Computed values

single-atom Al adsorbate on free-standing penta-PdSe2 monolayer by r²SCAN+rVV10 => most stable charge state for E_F at midgap 0.00 e
Ni interstitial impurity inside a free-standing trigonal-prismatic (2H) WS2 monolayer by dielectric-dependent range-separated hybrid r²SCAN => most stable charge state for E_F at midgap 0.00 e, q_max (stable charge states) 1 e, q_min (stable charge states) 0.00 e
an adatom of Al on free-standing monolayer GaSe by r²SCAN+rVV10 => most stable charge state for E_F at midgap 1 e
S-site Hf in free-standing 2H-MoS2 single layer by dielectric-dependent range-separated hybrid r²SCAN (remark: a charge is only barely stable) => most stable charge state for E_F at midgap 0.00 e, q_max (stable charge states) 1 e, q_min (stable charge states) -1 e
N_Se + V_Se (same atomic plane) in a free-standing 2H-MoSe2 ML by DFT-HSE06 => most stable charge state for E_F at midgap -1 e, q_max (stable charge states) 0.00 e, q_min (stable charge states) -1 e
OH on P's site in free-standing monolayer phosphorene by dielectric-dependent range-separated hybrid r²SCAN => most stable charge state for E_F at midgap 0.00 e, sole stable charge state 0.00 e
O adatom defect on a suspended 1T-ZrS2 monolayer by DFT-HSE06 (remark: a charge is only barely stable) => most stable charge state for E_F at midgap 0.00 e, q_max (stable charge states) 2 e, q_min (stable charge states) 0.00 e
Te_S in free-standing monolayer 1T-HfS2 by rev-vdW-DF2 => most stable charge state for E_F at midgap 0.00 e
B interstitial impurity inside a free-standing trigonal-prismatic (2H) MoTe2 monolayer by DFT-HSE06 => most stable charge state for E_F at midgap 0.00 e, q_max (stable charge states) 1 e, q_min (stable charge states) -1 e
Ag_Sn in free-standing monolayer 1T-SnS2 by rev-vdW-DF2 => most stable charge state for E_F at midgap 0.00 e
Ni adatom defect on a suspended 1T-PtS2 monolayer by rev-vdW-DF2 => most stable charge state for E_F at midgap 0.00 e
single Ni atom adsorbed on a suspended h-BN monolayer by DFT-HSE06 => most stable charge state for E_F at midgap 0.00 e, q_max (stable charge states) 1 e, q_min (stable charge states) -1 e
an adatom of O on free-standing monolayer TiS3 by rev-vdW-DF2 (remark: a further charge may be stable) => most stable charge state for E_F at midgap 0.00 e
Se-site vacancy in a freestanding monolayer of the 1T polytype of SnSe2 by dielectric-dependent range-separated hybrid r²SCAN => most stable charge state for E_F at midgap 1 e, q_max (stable charge states) 2 e, q_min (stable charge states) 0.00 e
rhenium atom replacing molybdenum in a free-standing MoSi2N4 monolayer by r²SCAN+rVV10 => most stable charge state for E_F at midgap 1 e
W-site Mn in free-standing 2H-WSe2 single layer by dielectric-dependent range-separated hybrid r²SCAN => most stable charge state for E_F at midgap 0.00 e, q_max (stable charge states) 1 e, q_min (stable charge states) -1 e